Computed values

Calculations on Sn_i in orthorhombic HfO2 (Pca2_1) (lowest-energy state along the hop path) with HSE06 hybrid DFT (remark: a rival form or path lies close; not checked against measurements) yield a relaxation volume (charge 0) of 29.2 Å³.
Calculations on the (C_O + V_O) complex in α-Al2O3 (most stable geometry for each charge state) with HSE06 hybrid DFT (remark: not checked against measurements) yield a relaxation volume (charge +1, Fermi level at the valence band top) of 7.8 Å³ and a relaxation volume (charge +1, Fermi level at the conduction band bottom) of 16.0 Å³.
Calculations on the (Ga_Si + Zn_Si) complex in c-Si (most stable geometry for each charge state) with HSE06 hybrid DFT yield a relaxation volume (charge 0) of 9.0 Å³, a slope of the formation energy with tensile biaxial strain in the (001) plane (charge 0, minimum over orientations) of -98 meV/%, a slope of the formation energy with tensile biaxial strain in the (001) plane (charge 0, maximum over orientations) of -54 meV/%, a slope of the formation energy with tensile strain under uniaxial stress along [110] (charge 0, minimum over orientations) of -106 meV/% and a slope of the formation energy with tensile strain under uniaxial stress along [110] (charge 0, maximum over orientations) of 14 meV/%.
Calculations on S_Si in B31 NiSi with r2SCAN meta-GGA (remark: not checked against measurements) yield a relaxation volume of 2.1 Å³, a slope of the formation energy with tensile biaxial strain in the (001) plane of -35 meV/% and a slope of the formation energy with tensile strain under uniaxial stress along [100] of -2 meV/%.
Calculations on H_i in cubic Ni (Fm-3m) (FM order, global-minimum site, CN(H–Ni) = 6) with RPBE (remark: rough, from a coarse k-mesh) yield a relaxation volume of 2.1 Å³.
With GGA-PBEsol, we obtain for N_i in rhombohedral LaAlO3 (R-3c) (lowest-energy state along the hop path) (remark: rough, as the host's stress is far from linear; a rival form or path lies close; not checked against measurements) a relaxation volume (charge -1, Fermi level at the valence band top) of 15.1 Å³ and a relaxation volume (charge -1, Fermi level at the conduction band bottom) of 16.3 Å³.
Calculations on Pd on Si's site in 4H-SiC (P63mc) (in its lowest form at each charge) with r2SCAN meta-GGA (remark: not checked against measurements) yield a relaxation volume (charge -1, Fermi level at the valence band top) of 7.5 Å³, a relaxation volume (charge -1, Fermi level at the conduction band bottom) of 7.1 Å³, a slope of the formation energy with tensile biaxial strain in the (001) plane (charge -1, Fermi level at the valence band top) of -154 meV/% and a slope of the formation energy with tensile strain under uniaxial stress along [100] (charge -1, Fermi level at the valence band top) of -62 meV/%.
With HSE06 hybrid DFT, we obtain for Cu_Zn in wurtzite ZnO (P6_3mc) (most stable geometry for each charge state) (remark: not checked against measurements) a relaxation volume (charge 0) of -0.2 Å³, a slope of the formation energy with tensile biaxial strain in the (001) plane (charge 0) of -18 meV/% and a slope of the formation energy with tensile strain under uniaxial stress along [100] (charge 0) of -5 meV/%.
With RPBE, we obtain for Al_Ru in B2 RuAl (Pm-3m) (remark: not checked against measurements) a relaxation volume of 3.3 Å³, a slope of the formation energy with tensile biaxial strain in the (001) plane of -43 meV/% and a slope of the formation energy with tensile strain under uniaxial stress along [100] of -14 meV/%.
Calculations on Au_Cu in C16 CuAl2 with GGA-PBEsol (remark: not checked against measurements) yield a relaxation volume of 8.8 Å³, a slope of the formation energy with tensile biaxial strain in the (001) plane of -56 meV/% and a slope of the formation energy with tensile strain under uniaxial stress along [100] of -18 meV/%.
Calculations on interstitial F in Ru2Al3 (I4/mmm) (most stable site, F next to 3 Al and 1 Ru) with r2SCAN meta-GGA (remark: rough, from a coarse k-mesh) yield a relaxation volume of 12.6 Å³.
With DD-r²SCAN, we obtain for a substitutional manganese impurity in C (Fd-3m) (energetically preferred configuration in each charge state) a relaxation volume (charge +1, Fermi level at the valence band top) of 8.9 Å³, a relaxation volume (charge +1, Fermi level at the conduction band bottom) of 9.8 Å³, a slope of the formation energy with tensile biaxial strain in the (001) plane (charge +1, Fermi level at the valence band top) of -467 meV/% and a slope of the formation energy with tensile strain under uniaxial stress along [110] (charge +1, Fermi level at the valence band top) of -231 meV/%.